Calculated properties

With HSE06, we obtain for Cu2Zr3 (I4/mmm) a ΔHf of -0.1 eV/atom.